DFT results

Within SevenNet-l3i5+D3(BJ) (machine-learned potential), Bi on the Se site in Mo<sub>2</sub>SeTe<sub>3</sub> (space group P3m1, trigonal) (substitution level 1/4) is found to have a substitutional energy of 1.57 eV.
Within MACE-MPA-0 (machine-learned potential), P on the O site (next to 4 Y) in LaYO<sub>3</sub> (space group P-3m1, trigonal) (substitution level 1/18) is found to have a substitutional energy of 6.02 eV.
Within MACE-MPA-0 (machine-learned potential), C on the P site in Al<sub>4</sub>P<sub>3</sub>N (space group P-43m, cubic) (substitution level 1/12) is found to have a substitutional energy of 1.42 eV.
Within MACE-MPA-0+D3(BJ) (machine-learned potential), S on the N site in AlN (substitution level 1/24) is found to have a substitutional energy of 2.38 eV.